{"formula": "monoclinic ScAlSi2O7", "sg": "#5", "xc": "DFT (r2SCAN)", "effective mass of electrons [m0]": 2.16}
{"formula": "Zr2ZnAl", "sg": "Cmmm", "xc": "DFT-PBEsol", "resistivity ρ at 300 K [μΩ·cm]": 31}
{"formula": "monoclinic In3GaP2Sb2", "sg": "#8", "xc": "MACE-MPA-0 (machine-learned potential)", "θD from elastic constants [K]": 225.0}
{"formula": "NaHF", "sg": "C2/m", "xc": "PBEsol+D4", "static relative permittivity": 4}
{"formula": "Hf2ZrTiO8", "sg": "Cmm2", "case": "-2.4% biaxial strain in the (001) plane", "xc": "r2SCAN+rVV10", "theoretical band-gap energy [eV]": 3.1}
{"formula": "ZnTe", "sg": "F-43m", "case": "+4.5% shear strain between [110] and [001]", "xc": "RS-DDH", "theoretical band-gap energy [eV]": 2.0, "measured": "unstrained ZnTe (F-43m): band gap 2.26 eV (298 K)"}
{"formula": "orthorhombic AlInGa2As3Sb", "sg": "#38", "case": "(001) plane strained biaxially by +1.5%", "xc": "hybrid DFT (HSE06)", "theoretical smallest direct gap [eV]": 0.329, "E(ε) − E(0) [meV per atom]": 3.669, "mean biaxial stress (tension positive) [GPa]": 1.495}
{"formula": "monoclinic Ag2CdSnS3Se", "sg": "#8", "xc": "hybrid DFT (HSE06)", "minimum optical phonon frequency ω_min at the Γ point (imaginary modes negative) [cm-1]": 39.31}
{"formula": "orthorhombic Sc3NiCu2", "sg": "#65", "case": "(001) plane strained biaxially by -1.5%", "xc": "DFT-PBEsol", "mean atomic volume [Å3/atom]": 16}
{"formula": "trigonal Ce2O2S", "sg": "#164", "xc": "hybrid DFT (HSE06)", "maximum spin magnetic moment on a single atom [μ_B]": 0.913}
{"formula": "VMnGa2", "sg": "F-43m", "case": "on the lattice of VMnAl2", "xc": "DFT-PBEsol", "maximum spin magnetic moment on a single atom [μ_B]": 0.000}
{"formula": "tetragonal YAu5", "sg": "#123", "xc": "optB88-vdW", "heat of formation [eV/atom]": -0.4}